First-principles data

r2SCAN meta-GGA run on Y8SiAs4S3 in No. 166, antimony replacing arsenic (site 1 of 2), 1 in 8 finished: density of states N(E) averaged over approximately E_F ± 0.4 eV = 0.229 states/eV per atom
HSE06 hybrid DFT run on CaMgIn in P31m, neutral In vacancy (next to 3 Ca and 6 Mg), 27-atom cell finished: density of states N(E) averaged over approximately E_F ± 0.4 eV = 0.449 states/eV per atom
DFT (PBEsol) run on Heusler MnCo2Ge, chromium replacing manganese, 12.5% Cr finished: density of states N(E) averaged over approximately E_F ± 0.4 eV = 0.449 states/eV per atom, near-E_F spin polarization = 63.29 %, net magnetic moment of the simulation cell (spin only) = 39 μB, highest spin moment of any atom = 2.996 μB
HSEsol run on BaZn2Ga6 in P4/mmm (remark: doubtful) finished: density of states N(E) averaged over approximately E_F ± 0.4 eV = 0.285 states/eV per atom
r2SCAN+SOC run on HfTi5C3 in No. 12, molybdenum replacing hafnium, 1 in 4 finished: density of states N(E) averaged over approximately E_F ± 0.4 eV = 0.585 states/eV per atom
r2SCAN+D3(BJ) run on TaPt2SSe5 in No. 8, neutral tantalum vacancy, 36-atom cell finished: density of states N(E) averaged over approximately E_F ± 0.4 eV = 0.194 states/eV per atom
HSE06 hybrid DFT run on MnAl in P4/mmm, Sb substituting for Al, 1 in 16 finished: density of states N(E) averaged over approximately E_F ± 0.4 eV = 0.441 states/eV per atom, near-E_F spin polarization = -47.26 %, highest spin moment of any atom = 3.493 μB
r2SCAN meta-GGA run on AuGa in No. 62, aluminum replacing gallium, 1 in 16 finished: density of states N(E) averaged over approximately E_F ± 0.4 eV = 0.254 states/eV per atom